When holes in C7H9N2NaO6 (P-1, No. 2) is calculated with HSE06+SOC, the Seebeck coefficient S at T = 300 K and doping concentration 1e+18 cm⁻³ is 701 μV/K, the Seebeck coefficient S at T = 300 K and doping concentration 1e+19 cm⁻³ is 503 μV/K, the Seebeck coefficient S at T = 300 K and doping concentration 1e+20 cm⁻³ is 303 μV/K and the Seebeck coefficient S at T = 300 K and doping concentration 1e+21 cm⁻³ is 93 μV/K.
When electrons as charge carriers in matlockite (PbClF) (P4/nmm, No. 129) is calculated with r²SCAN+SOC, the Seebeck coefficient S at T = 300 K and doping concentration 1e+18 cm⁻³ is -412 μV/K, the Seebeck coefficient S at T = 300 K and doping concentration 1e+19 cm⁻³ is -221 μV/K, the Seebeck coefficient S at T = 300 K and doping concentration 1e+20 cm⁻³ is -73 μV/K and the Seebeck coefficient S at T = 300 K and doping concentration 1e+21 cm⁻³ is -63 μV/K.
When holes in Ag5InF8 (C2/m) is calculated with r²SCAN+SOC (remark: The undoped crystal's own electrons and holes change the coefficient by 10 μV/K or more up to 10¹⁸ per cm³ at 600 K and up to 10²⁰ at 900 K, and the second set's often at heavier doping and lower temperature too. Those values, of which some even have their sign reversed, hang on the gap, and on giving electrons and holes the same relaxation time. r2SCAN usually makes a gap too narrow. HSE06 gives these bands a gap of 2.23 eV; The holes are so heavy that they may hop rather than move in bands, which the calculation assumes), the Seebeck coefficient S at T = 300 K and doping concentration 1e+18 cm⁻³ is 748 μV/K, the Seebeck coefficient S at T = 300 K and doping concentration 1e+19 cm⁻³ is 550 μV/K, the Seebeck coefficient S at T = 300 K and doping concentration 1e+20 cm⁻³ is 352 μV/K and the Seebeck coefficient S at T = 300 K and doping concentration 1e+21 cm⁻³ is 158 μV/K.
We ran r²SCAN+SOC on electrons in β-Ge3N4 (P63/m) and found that its Seebeck coefficient S at T = 300 K and doping concentration 1e+18 cm⁻³ is -320 μV/K, its Seebeck coefficient S at T = 300 K and doping concentration 1e+19 cm⁻³ is -141 μV/K and its Seebeck coefficient S at T = 300 K and doping concentration 1e+20 cm⁻³ is -38 μV/K.